Task: estimate the transition-state theory on HSE06-D3(BJ)//r²SCAN+rVV10 result for the reaction SiH2(g) + Cl* → SiH2Cl* (insertion in a surface bond) at a surface Si atom that is rebonded to a step on stepped Si(001)-2x1:Cl surface, SB steps, rebonded edge structure (4.73 nm² cell) (remark: not checked against measurements; a higher saddle may lie on the way; a structure isn't fully relaxed).
Answer: log10 of the rate of crossing the barrier in s⁻¹ (from the gas at 1 Torr, per free site, 800 °C) 4.7 and log10 of the rate of crossing the barrier in s⁻¹ (from the gas at 1 Torr, per free site, 1000 °C) 4.4

Q: What does transition-state theory on rev-vdW-DF2//r²SCAN+rVV10 give for the etch step (*O)3SnF + H2O(g) → (*O)2SnF(OH)···*OH (H2O adding across the Sn-O back bond; Sn in place of the reacting Si atom) on hydroxylated α-cristobalite SiO2(101) (4.9 OH/nm², single silanols) (1.63 nm² cell) (remark: r2SCAN+rVV10 missed its lab check on barriers)?
A: The log10 of the rate of crossing the barrier in s⁻¹ (from the gas at 1 Torr, per free site, 250 °C) is 4.4, the log10 of the rate of crossing the barrier in s⁻¹ (from the gas at 1 Torr, per free site, 600 °C) is 3.5, the log10 of the rate constant of crossing the barrier in s⁻¹ (from the adsorbed state, 25 °C) is 4.6, the log10 of the rate constant of crossing the barrier in s⁻¹ (from the adsorbed state, 250 °C) is 8.3 and the log10 of the rate constant of crossing the barrier in s⁻¹ (from the adsorbed state, 600 °C) is 10.2.